First-principles data

* tetragonal TaB2 (tantalum boride) (I41/amd), (100) surface, 6.4 Å thick film: r2SCAN density of states within about 0.2 eV of the Fermi energy 0.172 states/eV per atom